| compound | space group | case | method | remark | result |
|---|---|---|---|---|---|
| MgO | - | vanadium substituting for Mg, net magnetization 2 μB (q = +1), 3 μB (q = 0) | HISS | such barriers missed their lab check, and real ones can be far lower | classical electron-capture energy barrier from the crossing of the configuration-coordinate curves, initial charge +1 0.94 eV; Marcus barrier for electron capture in charge state +1 0.93 eV; Eb,p (classical, CC diagram, q = 0 before capture) 1.58 eV; hole capture barrier from Marcus theory (initial charge state 0) 1.43 eV |
| 4H-SiC | - | Al substituting for Si neighboring Al substituting for Si, hexagonal–hexagonal Si site pair, spin magnetic moment per defect of 1 μB at charge -1 and 0 μB at charge -2 | HISS | the pair isn't bound at some charges; such barriers missed their lab check, and real ones can be far lower | classical electron-capture energy barrier from the crossing of the configuration-coordinate curves, initial charge -1 1.88 eV; hole capture barrier from Marcus theory (initial charge state -2) 0.18 eV |
| cassiterite (SnO2) | - | Au substituting for Sn, net magnetization 1 μB (q = 0), 2 μB (q = -1) | HISS | the spin is unsure; such barriers missed their lab check, and real ones can be far lower | classical electron-capture energy barrier from the crossing of the configuration-coordinate curves, initial charge 0 0.01 eV; Marcus barrier for electron capture in charge state 0 0.00 eV; hole capture barrier from Marcus theory (initial charge state -1) 0.63 eV |
| GaN | - | Ca substituting for Ga neighboring Cd substituting for Ga, net magnetization 1 μB (q = +1), 0 μB (q = 0) | r2SCAN | the spin is unsure; may be a broken-symmetry spin state; one charge would lose its carrier to a band; depends on the cell's size; such barriers missed their lab check, and real ones can be far lower | Eb,p (classical, CC diagram, q = 0 before capture) 0.15 eV; hole capture barrier from Marcus theory (initial charge state 0) 0.15 eV |
| HfZrO4 | Pc, no. 7 | oxygen–zirconium divacancy, on the O sublattice with 1 Hf and 2 Zr neighbours, average bond length 2.11 Å, total magnetization 0 μB for q = 0 and 1 μB for q = -1 | HISS | one charge is never the lowest (negative U); the carrier changes its orbital on the way; one vibration describes it poorly; from an extrapolated curve; such barriers missed their lab check, and real ones can be far lower | classical electron-capture energy barrier from the crossing of the configuration-coordinate curves, initial charge 0 0.00 eV; Marcus barrier for electron capture in charge state 0 0.01 eV |
| α-Al2O3 | R-3c | Y on Al's site next to a vacancy of O, net spin 1 μB at charge +1 and 0 μB at charge 0 | HSE06 | such barriers missed their lab check, and real ones can be far lower | classical electron-capture energy barrier from the crossing of the configuration-coordinate curves, initial charge +1 1.16 eV; Marcus barrier for electron capture in charge state +1 0.98 eV; Eb,p (classical, CC diagram, q = 0 before capture) 1.48 eV; hole capture barrier from Marcus theory (initial charge state 0) 1.42 eV |
| monoclinic ZrO2 | - | C at an interstitial site, total magnetization (μB): 1 for q = +3, 0 for q = +2, metastable minimum for q = +2 | DD-r2SCAN | one charge is never the lowest (negative U); such barriers missed their lab check, and real ones can be far lower | classical electron-capture energy barrier from the crossing of the configuration-coordinate curves, initial charge +3 0.35 eV; Marcus barrier for electron capture in charge state +3 0.18 eV |
| zinc-blende InP | F-43m | interstitial In, net spin 0 μB at charge +3 and 1 μB at charge +2 | HSE06 | such barriers missed their lab check, and real ones can be far lower | classical electron-capture energy barrier from the crossing of the configuration-coordinate curves, initial charge +3 0.65 eV; Marcus barrier for electron capture in charge state +3 0.41 eV; Eb,p (classical, CC diagram, q = +2 before capture) 0.22 eV; hole capture barrier from Marcus theory (initial charge state +2) 0.26 eV |
| monoclinic Ga2O3 | - | Mg substituting for Ga neighboring the Ga vacancy, Ga sites with 4 O at avg. 1.84 Å and 6 O at avg. 2.00 Å, spin moment 1 μB for charge +1 and 2 μB for charge 0, metastable state at charges +1 and 0 | HISS | the same atoms are lower as another defect; may be a broken-symmetry spin state; one charge is never the lowest (negative U); the pair isn't bound at some charges; the carrier's state changes on the way, so the curve is extrapolated; from an extrapolated curve; such barriers missed their lab check, and real ones can be far lower | classical electron-capture energy barrier from the crossing of the configuration-coordinate curves, initial charge +1 0.94 eV |
| monoclinic HfO2 | - | Si substituting for Hf neighboring the O vacancy, at the O site with 3 Hf neighbors (average distance 2.08 Å), spin moment 1 μB in the +1 charge state and 0 μB in the 0 charge state, with the 0 charge state in a metastable structure | HISS | one charge is never the lowest (negative U); such barriers missed their lab check, and real ones can be far lower | classical electron-capture energy barrier from the crossing of the configuration-coordinate curves, initial charge +1 0.01 eV; Marcus barrier for electron capture in charge state +1 0.00 eV |
| Ge | - | substitutional Pd, net magnetization 1 μB (q = -1), 0 μB (q = -2) | HSE06 | the spin is unsure; the carrier changes its orbital on the way; such barriers missed their lab check, and real ones can be far lower | classical electron-capture energy barrier from the crossing of the configuration-coordinate curves, initial charge -1 0.00 eV; Marcus barrier for electron capture in charge state -1 0.00 eV; hole capture barrier from Marcus theory (initial charge state -2) 0.66 eV |
| c-BN | - | N vacancy, net magnetization 0 μB (q = +1), 1 μB (q = 0) | r2SCAN | the carrier changes its orbital on the way; from an extrapolated curve; such barriers missed their lab check, and real ones can be far lower | classical electron-capture energy barrier from the crossing of the configuration-coordinate curves, initial charge +1 0.03 eV; Eb,p (classical, CC diagram, q = 0 before capture) 1.79 eV |
| bixbyite In2O3 | Ia-3 | N on O's site, net spin 0 μB at charge +5 and 1 μB at charge +4 | DD-r2SCAN | it has rearranged away from the named sites; an unsure charge correction; the same atoms are lower as another defect; the host also self-traps holes; such barriers missed their lab check, and real ones can be far lower | Eb,p (classical, CC diagram, q = +4 before capture) 0.18 eV; hole capture barrier from Marcus theory (initial charge state +4) 0.17 eV |
| β-Si3N4 | P6_3/m, no. 176 | Ti substituting for Si neighboring the N vacancy, at the N site with 3 Si neighbors (average distance 1.73 Å), spin moment 0 μB in the +3 charge state and 1 μB in the +2 charge state, with the +2 charge state in a metastable structure | HSE06 | it has rearranged away from the named sites; one charge is never the lowest (negative U); such barriers missed their lab check, and real ones can be far lower | Eb,p (classical, CC diagram, q = +2 before capture) 0.14 eV; hole capture barrier from Marcus theory (initial charge state +2) 0.14 eV |
| zinc-blende GaP | F-43m | Nb on Ga's site, net spin 2 μB at charge 0 and 1 μB at charge -1 | r2SCAN | the spin is unsure; such barriers missed their lab check, and real ones can be far lower | classical electron-capture energy barrier from the crossing of the configuration-coordinate curves, initial charge 0 0.01 eV; Marcus barrier for electron capture in charge state 0 0.01 eV |
| Si | - | substitutional Au neighboring Li at an interstitial site, net magnetization 2 μB (q = 0), 1 μB (q = -1) | r2SCAN | the spin is unsure; from an extrapolated curve; such barriers missed their lab check, and real ones can be far lower | Eb,p (classical, CC diagram, q = -1 before capture) 0.84 eV |
| tetragonal SrTiO3 | - | Pt substituting for Ti, net magnetization 1 μB (q = +1), 0 μB (q = 0) | DD-r2SCAN | the carrier changes its orbital on the way; depends on the cell's size; may include a distortion of the host itself; from an extrapolated curve; such barriers missed their lab check, and real ones can be far lower | Eb,p (classical, CC diagram, q = 0 before capture) 0.00 eV |
| zinc-blende GaAs | F-43m | interstitial Mo, net spin 1 μB at charge +1 and 0 μB at charge 0 | HSE06 | from an extrapolated curve; such barriers missed their lab check, and real ones can be far lower | Eb,p (classical, CC diagram, q = 0 before capture) 0.93 eV |
| rutile TiO2 | - | Re substituting for Ti, total magnetization (μB): 2 for q = +1, 3 for q = 0, metastable minimum for q = +1 | HISS | the carrier changes its orbital on the way; depends on the cell's size; such barriers missed their lab check, and real ones can be far lower | classical electron-capture energy barrier from the crossing of the configuration-coordinate curves, initial charge +1 0.08 eV; Marcus barrier for electron capture in charge state +1 0.07 eV |
| bixbyite Y2O3 | - | Fe substituting for Y, yttrium site having 6 oxygen neighbours, mean distance 2.28 Å, excess of spin-up over spin-down worth 5 μB at charge 0 and 4 μB at charge -1 | DD-r2SCAN | such barriers missed their lab check, and real ones can be far lower | classical electron-capture energy barrier from the crossing of the configuration-coordinate curves, initial charge 0 0.41 eV; Marcus barrier for electron capture in charge state 0 0.35 eV |
| α-quartz SiO2 | P3_221, no. 154 | Al substituting for Si neighboring C substituting for Si, net magnetization 1 μB (q = 0), 0 μB (q = -1) | r2SCAN | one vibration describes it poorly; from an extrapolated curve; such barriers missed their lab check, and real ones can be far lower | Eb,p (classical, CC diagram, q = -1 before capture) 0.04 eV |
| hexagonal La2O3 | - | Sr substituting for La, net magnetization 2 μB (q = +1), 1 μB (q = 0) | DD-r2SCAN | the same atoms are lower as another defect; the host also self-traps holes; from an extrapolated curve; such barriers missed their lab check, and real ones can be far lower | Eb,p (classical, CC diagram, q = 0 before capture) 0.01 eV; hole capture barrier from Marcus theory (initial charge state 0) 0.01 eV |
| 2H-WSe2 | - | Re substituting for W, net magnetization 0 μB (q = +1), 1 μB (q = 0) | HISS | the carrier changes its orbital on the way; from an extrapolated curve; such barriers missed their lab check, and real ones can be far lower | classical electron-capture energy barrier from the crossing of the configuration-coordinate curves, initial charge +1 0.08 eV |
| zinc-blende SiGe | F-43m, no. 216 | Ga substituting for Si neighboring the Ge vacancy, ordered-alloy cell, N↑ − N↓ equivalent to 1 μB with defect charge 0 and 2 μB with defect charge -1 | DD-r2SCAN | the same atoms are lower as another defect; the spin is unsure; the carrier changes its orbital on the way; such barriers missed their lab check, and real ones can be far lower | classical electron-capture energy barrier from the crossing of the configuration-coordinate curves, initial charge 0 0.54 eV; Marcus barrier for electron capture in charge state 0 0.60 eV; hole capture barrier from Marcus theory (initial charge state -1) 0.13 eV |